Computed values

We ran VASP (PBEsol with hybrid band edges) on a solid solution of 40 mol% BP in BAs, Be-doped at a level of 10^18.85 cm⁻³, grown under hydrogen (10^−1 bar, 900 °C, anion share 0.5) and thermally annealed at 700 °C (remark: in holes, at the solubility limit) and found that its log10 doping limit (cm⁻³) is 18.78.